Computed values

* BiSr₃S₄ (1 0 0) [I4/mmm], 9.0 Å film: r2SCAN+SOC DOS within ~0.2 eV of E_F 0.098 states/eV per atom
* half-Heusler SnPtSc (1 1 0), 9.0 Å film: DFT (PBEsol) calculated VBM–CBM gap 0.00 eV
* W2TiSiC4 [P3m1], Ge substituting for C (next to 4 W), 1 in 16: r2SCAN+rVV10 (remark: doubtful: the average over energy may be far from the value at the Fermi level itself, and can even change the other way) DOS within ~0.4 eV of E_F 0.438 states/eV per atom
* Zn₅Pd₄Hf (1 0 1) [P4/mmm], 9.1 Å film: DFT (PBEsol) workfunction 4.41 eV